Q: What does HSE06-D3(BJ)//r2SCAN+rVV10 give for the etch step F2(g) → F (on its neighbour Si) + F (on the site's own Si), with the surface's Si-Si and Si-Si (the named bond) parted, and Si-Cl formed (the first reaction of F2 near the Si-Si back bond of (*Si)2SiCl2; once the site has reacted with 1 Cl2) on Si(111) with a full layer of Cl, one on each top Si atom (1.15 nm² surface cell) (remark: r2SCAN+rVV10 missed its lab check on barriers; a structure isn't fully relaxed; an adsorbed atom starts beneath the surface; another bond may react more easily; includes the strain of a crowded layer)?
A: The intrinsic activation energy (relative to the adsorbed reactant) is 0.77 eV, the energy of the TS referenced to the separated reactants is 0.75 eV, the transition-state energy relative to the final state, ETS − EFS is 7.90 eV and the effective barrier, defined as the largest rise from any state to a later state is 0.77 eV.

Q: What does r2SCAN+rVV10 give for the etch step (*N)2(*NH)Si(NH2) + HF(g) + HF(g) → (*N)(*NH)SiF(NH2) + *NH + HF(g) (HF breaking the Si-N back bond (to *N), with a second HF as the proton's relay) on β-Si3N4(0001) with 6.0 NH2 and 6.0 NH per nm² (1.50 nm² cell) (remark: this method missed its lab check on barriers; a higher saddle may lie on the way; the saddle covers only a later part of the step)?
A: The intrinsic activation energy (relative to the adsorbed reactant) is 1.85 eV and the energy of the TS referenced to the separated reactants is 0.21 eV.

Q: What does HSE06-D3(BJ)//r2SCAN+rVV10 give for the reaction NH3(g) → NH2* + H* (dissociative adsorption; NH2 goes to the In atom and H to the P atom) at the two atoms of one dimer (bare In and bare P) on clean InP(001)-(2×4) mixed-dimer reconstruction (2.77 nm² supercell) (remark: r2SCAN+rVV10 missed its lab check on barriers)?
A: The Ea (from the adsorbed state) is 1.46 eV, the E(TS) − E(separated reactants) is 0.62 eV and the energy barrier in the reverse direction is 0.69 eV.

Q: What does r2SCAN+rVV10 give for the reaction Si-H + CH3OH → Si-OCH3 + H2 of one molecule with one Si-H bond in a-Si:H with 10 at.% H (H12Si108 model) (reacting bond 1.5 Å long, chosen for a low transition-state energy, attacked atom Si bonded to H (1.50 Å) and three Si (2.35, 2.45, 2.49 Å), leaving atom H bonded to 1 Si) (remark: barely checked against measurements; a learned potential made the glass; other bonds change too; probably about 0.2 eV too low, to judge by coupled cluster on molecules)?
A: The activation energy Ea from the lowest-energy pre-reaction state at the bond is 1.69 eV.

Q: What does rev-vdW-DF2//r2SCAN+rVV10 give for the reaction NH3(g) + CH3* → NH2* + CH4(g) (exchange with a surface group; the molecule's H atom bonds to the surface group's C atom, and the rest of the molecule stays on the surface) at a surface Ga atom on otherwise clean GaN(10-10) slab with a single Si atom in the nearest like top site that has no bond to the site (N-H at a neighbouring site, 1.32 nm² periodic surface cell) (remark: not checked against measurements; a barrierless path may exist; its electronic state is in doubt)?
A: The activation barrier from the adsorbed state is 1.05 eV, the apparent barrier referenced to separated reactants is -0.81 eV and the reverse activation energy from the adsorbed products is 0.46 eV.

Task: estimate the HSE06-D3(BJ)//r2SCAN+rVV10 result for the etch step (*Br)(*SH)2ZnBr → the surface without it + ZnBr2(g) (ZnBr2 leaving; once the site has reacted with 2 HBr) on zinc-blende-structure ZnS(110), clean (1.22 nm² surface cell) (remark: not checked against measurements; no saddle was found).
Answer: kinetic barrier 1.41 eV

Task: estimate the r2SCAN+rVV10 result for the reaction BCl3 → BCl2* + Cl* (dissociative adsorption) on bare Ge(100), with buckled dimers (p(2×2)) (1.28 nm² surface cell) (remark: this method missed its lab check on barriers; a barrierless path may exist).
Answer: activation barrier from the adsorbed state 0.00 eV, apparent barrier referenced to separated reactants -0.99 eV and reverse barrier height Eb,rev 0.33 eV

Q: What does HSE06-D3(BJ)//r2SCAN+rVV10 with a ωB97M-V cluster correction give for the etch step (*O)2SiF2 + HF(g) → (*O)SiF3 + *OH (HF breaking the Si-O back bond, with a neighbouring group of the surface as the proton's relay; once the site has reacted with 1 HF) on amorphous SiO2 with 1.4 × 10¹⁴ free OH groups/cm² (1.45 nm² slab cell, reaction at the Si with starting bonds of 1.58 and 1.58 Å to F and 1.59 and 1.61 Å to O, of which the 1.61 Å one is cleaved) (remark: r2SCAN+rVV10 missed its lab check on barriers; a higher saddle may lie on the way; one patch of a glass that a learned potential made; one site of one small amorphous model; other bonds change too; the surface is metastable, as it has a lower form)?
A: The energy barrier from the adsorbed reactants to the transition state is 1.27 eV, the ΔE‡ measured from the separated reactants is 0.84 eV, the back-reaction barrier is 1.68 eV and the overall Ea (max. rise from any state to a later state) is 1.27 eV.

Task: estimate the RPBE//r2SCAN+rVV10 result for the ligand transfer F* + AlCl(CH3)2 → Cl* + AlF(CH3)2, which hands Cl to the added Al atom (originally bonded to 5 F; already with 1 Cl in place of as many F) on AlF3/α-AlF3(01-12) with one AlF3 unit added (1.92 nm² surface cell) (remark: r2SCAN+rVV10 missed its lab check on barriers; a higher saddle may lie on the way; a lower path may exist; the saddle covers only part of the step).
Answer: intrinsic activation energy (relative to the adsorbed reactant) 2.30 eV, energy of the TS referenced to the separated reactants 1.33 eV, reverse activation energy from the adsorbed products 2.45 eV and overall activation energy with desorption included, taken as the largest climb from any state to a later one 2.30 eV

Task: estimate the r2SCAN+rVV10 result for the reaction GeH4(g) + H* → GeH3* + H2(g) (exchange with a surface group; the molecule's H atom bonds to the surface group's H atom, and the rest of the molecule stays on the surface) at a surface N adatom on H-covered InN(0001)-2×2 with N adatoms (1.30 nm² cell) (remark: not checked against measurements).
Answer: activation barrier from the adsorbed state 1.58 eV, apparent barrier referenced to separated reactants 1.24 eV, ΔE‡_rev (referenced to an intermediate) 2.24 eV and overall reaction barrier, maximum energy rise from any state to a subsequent state, including product desorption 1.58 eV

Q: What does RPBE//r2SCAN+rVV10 give for the reaction AsH2C(CH3)3(g) → AsHC(CH3)3* + H* (dissociative adsorption) at the two atoms of one dimer (bare As and bare As) on bare GaAs (001) slab with a c(4×4)β surface reconstruction (the block's central dimer, A_cell = 1.28 nm²) (remark: r2SCAN+rVV10 missed its lab check on barriers)?
A: The activation barrier from the adsorbed state is 1.74 eV, the apparent barrier referenced to separated reactants is 1.99 eV and the energetic span of the reaction path (largest rise from any state to a later one) is 1.99 eV.

Q: What does rev-vdW-DF2//r2SCAN+rVV10 give for the etch step COF2(g) → COF (on 1 Al and 1 O) + F (on 1 Al), with the surface's Al-Al, Al-O and Al-O parted (COF2 breaking its C-F bond) on bare (0001)-oriented α-Al2O3 surface (1.37 nm² surface cell) (remark: not checked against measurements; a higher saddle may lie on the way; a lower path may exist)?
A: The energy barrier from the adsorbed reactants to the transition state is 0.36 eV, the ΔE‡ measured from the separated reactants is -0.42 eV and the back-reaction barrier is 2.30 eV.

Task: estimate the rev-vdW-DF2//r2SCAN+rVV10 result for the ligand transfer F* + SiBr4 → Br* + SiFBr3, which hands Br to a top Mg atom (originally bonded to 5 F) on MgF2(110) slab (1.58 nm² surface cell) (remark: r2SCAN+rVV10 missed its lab check on barriers).
Answer: intrinsic activation energy (relative to the adsorbed reactant) 0.65 eV, energy of the TS referenced to the separated reactants 0.05 eV and reverse activation energy from the adsorbed products 0.35 eV

Q: What does RPBE//r2SCAN+rVV10 give for the reaction O-H* + Ti(NMe2)4 → O-Ti(NMe2)3* + HNMe2 (first ligand exchange) on hydroxyl-covered β-Ga2O3(010) surface bearing 5.8 terminal and 5.8 bridging OH groups nm⁻² (1.37 nm² surface cell) (remark: r2SCAN+rVV10 missed its lab check on barriers; a lower path may exist)?
A: The activation barrier from the adsorbed state is 0.25 eV, the apparent barrier referenced to separated reactants is 1.29 eV, the reverse activation energy from the adsorbed products is 0.64 eV and the overall reaction barrier, maximum energy rise from any state to a subsequent state, including product desorption is 1.29 eV.

Q: What does HSE06-D3(BJ)//r2SCAN+rVV10 give for the etch step (*Ge)(*GeF)(*Si)SiF → the surface without it + SiF2(g) (SiF2 leaving, with its neighbour's F; once the site has reacted with 1 F2) on bare (100) surface of Si0.5Ge0.5, p(2×2) reconstructed with tilted dimers (1.22 nm² surface cell) (remark: r2SCAN+rVV10 missed its lab check on barriers; for the first to leave a perfect terrace; it's only for a move to another site; one random arrangement of the alloy; the saddle may be that of another motion)?
A: The E_act is 2.87 eV, the activation energy Ea of the reverse reaction from an intermediate is 1.09 eV and the effective barrier (largest energy rise from an earlier to a later state along the pathway, including desorption) is 3.39 eV.

Q: What does rev-vdW-DF2//r2SCAN+rVV10 give for the reaction Cl* + AlMe2* → AlMe2Cl (ligand's removal by a reducing agent's fragment; following AlMe2Cl → AlMe2* + Cl*; the grafted Al is bonded to four W of the surface) on bare W(110) (1.13 nm² cell) (remark: not checked against measurements; the starting surface has a lower form)?
A: The ΔE‡ is 0.38 eV and the overall reaction barrier, maximum energy rise from any state to a subsequent state, including product desorption is 2.40 eV.

Task: estimate the ωB97M-V//r2SCAN+rVV10 result for the reaction H* + H* → H2(g) (recombinative desorption) at two bonded surface atoms (Ga-H and Bi-H) on otherwise uncovered (110) surface of GaAs (1.35 nm² surface cell) (remark: r2SCAN+rVV10 missed its lab check on barriers).
Answer: ΔE‡ 0.95 eV and reverse activation energy from the adsorbed products 1.45 eV

Task: estimate the r2SCAN+rVV10 result for the reaction NH3 → NH2* + H* (dissociative adsorption) on clean (100) surface of MgO (1.41 nm² surface cell) (remark: this method missed its lab check on barriers; the products lie above the transition state; the saddle covers only part of the step; the saddle may be that of another motion).
Answer: activation energy from the start of the reaction path 0.02 eV and apparent barrier referenced to separated reactants -0.30 eV

Task: estimate the rev-vdW-DF2//r2SCAN+rVV10 result for the ligand transfer O* + SOF2 → O-SOF* + F*, which hands F to a top Zn atom (originally bonded to 3 O) on clean wurtzite ZnO(10-10) surface (1.34 nm² surface cell) (remark: not checked against measurements).
Answer: intrinsic activation energy (relative to the adsorbed reactant) 0.41 eV, energy of the TS referenced to the separated reactants -0.36 eV and transition-state energy relative to the final state, ETS − EFS 1.50 eV

Q: What does PBE0-D3(BJ) on r2SCAN+rVV10 geometries give for the reaction Si-Si + CH3OH → Si-OCH3 + H-Si of one molecule with one Si-Si bond in amorphous hydrogenated silicon carbide (a-SiC:H) containing 42 at.% hydrogen (Si40C44H60 model) (for the bond with the lowest-energy transition state found) (remark: barely checked against measurements; the glass is a bond-switching model; probably about 0.2 eV too low, to judge by coupled cluster on molecules)?
A: The activation energy Ea from the lowest-energy pre-reaction state at the bond is 1.75 eV.

Task: estimate the PBE0-D3(BJ) on r2SCAN+rVV10 geometries result for the reaction Si-O + H2S → Si-SH + H-O of one molecule with one Si-O bond in a-SiOCN (11 at.% H, Si40O40N18C10H14 supercell) (for the bond with the lowest-energy transition state found) (remark: barely checked against measurements; the glass is a bond-switching model; probably about 0.2 eV too low, to judge by coupled cluster on molecules).
Answer: activation energy Ea from the lowest-energy pre-reaction state at the bond 1.57 eV

Task: estimate the RPBE//r2SCAN+rVV10 result for the reaction B(CH3)3(g) → B(CH3)2* + CH3* (dissociative adsorption) at two neighbouring top atoms (bare C and bare C) on otherwise hydrogen-terminated diamond(111) (0.88 nm² surface cell) (remark: r2SCAN+rVV10 missed its lab check on barriers; a spin crossing wasn't calculated).
Answer: activation barrier from the adsorbed state 0.48 eV, reverse barrier height Eb,rev 2.00 eV and energetic span of the reaction path (largest rise from any state to a later one) 1.24 eV

Task: estimate the rev-vdW-DF2//r2SCAN+rVV10 result for the etch step F(g) → F (on its neighbour Si), with the surface's C-Si parted (the first reaction of F• near the C-Si back bond of (*Si)3CF) on 4H-SiC(000-1) with one F on each top C atom (0.98 nm² surface cell) (remark: r2SCAN+rVV10 missed its lab check on barriers; another bond may react more easily; on the hexagonally stacked one of this polytype's two terraces; semilocal DFT tends to lower or remove radicals' barriers).
Answer: intrinsic activation energy (relative to the adsorbed reactant) 0.03 eV, energy of the TS referenced to the separated reactants -0.24 eV and transition-state energy relative to the final state, ETS − EFS 2.26 eV

Q: What does RPBE//r2SCAN+rVV10 give for the reaction Me* → CH2* + H* (ligand's decomposition on a metal; following CH4 → Me* + H) on bare Rh(111) (0.99 nm² cell) (remark: its electronic state is in doubt; r2SCAN+rVV10's magnetism here may be an artefact)?
A: The activation energy (largest minimum-to-saddle rise) is 0.55 eV and the reverse barrier height Eb,rev is 0.51 eV.

Task: estimate the HSE06-D3(BJ)//r2SCAN+rVV10 result for the etch step *InF + HF(g) → *InF-F + H (on 1 As) (HF splitting its H-F bond; once the site has reacted with 1 HF) on adsorbate-free In0.5Ga0.5As(110) (1.46 nm² surface cell) (remark: not checked against measurements; a higher saddle may lie on the way; the alloy is an ordered stand-in; the saddle covers only a later part of the step).
Answer: energy barrier from the adsorbed reactants to the transition state 1.12 eV and ΔE‡ measured from the separated reactants -0.01 eV

Q: What does rev-vdW-DF2//r2SCAN+rVV10 give for the reaction O-H* + (O)2SiCl2* → (O)3SiCl* + HCl (later ligand exchange; following O-H* + SiCl4 → O-SiCl3* + HCl and then O-H* + O-SiCl3* → (O)2SiCl2* + HCl; the grafted Si is bonded to three O of the surface) on hydroxylated monoclinic-phase HfO2(001) at 7.6 bridging OH per nm² (1.06 nm² supercell) (remark: r2SCAN+rVV10 missed its lab check on barriers; the products lie above the transition state; the saddle covers only part of the step; the saddle may be that of another motion)?
A: The reaction barrier is 1.33 eV and the effective barrier with desorption included (largest climb from any state to a later one along the reaction path) is 2.00 eV.

Q: What does r2SCAN+rVV10 give for the reaction Ga(C2H5)3(g) → Ga(C2H5)2* + C2H5* (dissociative adsorption) at the two atoms of one dimer (bare As and bare As) on clean β2(2×4) reconstruction of InAs(001) (one of the top dimers, in-plane cell area 2.96 nm²) (remark: this method missed its lab check on barriers)?
A: The activation barrier from the adsorbed state is 1.14 eV, the apparent barrier referenced to separated reactants is 0.12 eV, the reverse barrier height Eb,rev is 1.87 eV and the energetic span of the reaction path (largest rise from any state to a later one) is 1.14 eV.

Task: estimate the PBE0-D3(BJ) on r2SCAN+rVV10 geometries result for the reaction Ti-O + CH3OH → Ti-OCH3 + H-O of one molecule with one Ti-O bond in amorphous TiO2 (at one 1.96 Å bond picked as typical, with the attacked Ti bonded to 6 O, and the leaving O to 3 Ti at angles of 99° and 102° to the bond) (remark: barely checked against measurements; a learned potential made the glass; other bonds change too; probably about 0.2 eV too low, to judge by coupled cluster on molecules; the search is unsure in glasses with a metal; includes the molecule's move from another atom, where it may react more easily; the attacked bond doesn't fully break).
Answer: activation energy Ea from the lowest-energy pre-reaction state at the bond 3.59 eV

Q: What does r2SCAN+rVV10 give for the reaction Si-N + CH3OH → Si-OCH3 + H-N of one molecule with one Si-N bond in amorphous Si2N2O (at one 1.73 Å bond picked for a low transition state, with the attacked Si bonded to 1 O and 3 N, and the leaving N to 3 Si at angles of 93° and 156° to the bond) (remark: barely checked against measurements; a learned potential made the glass; other bonds change too; probably about 0.2 eV too low, to judge by coupled cluster on molecules; includes the molecule's move from another atom, where it may react more easily; the attacked bond doesn't fully break; a higher saddle may lie on the way)?
A: The activation energy Ea from the lowest-energy pre-reaction state at the bond is 1.03 eV.

Q: What does r2SCAN+rVV10 give for the ligand transfer F* + TiCl4 → Cl* + TiFCl3, which hands Cl to a top Hf atom (originally bonded to 6 F; already with 1 Cl in place of as many F) on HfF4(100) slab (1.52 nm² surface cell) (remark: this method missed its lab check on barriers; a lower path may exist; the barrier may be largely the molecule's release from another site)?
A: The intrinsic activation energy (relative to the adsorbed reactant) is 1.04 eV, the energy of the TS referenced to the separated reactants is 0.11 eV and the reverse activation energy from the adsorbed products is 0.47 eV.